DFT results

crystal  symmetry  system  method  electron effective mass m* [m₀]
monoclinic ordered ZnGe0.5Si0.5N2  Pc  +1.5% biaxial strain in the (001) plane  PBE+D3  0.25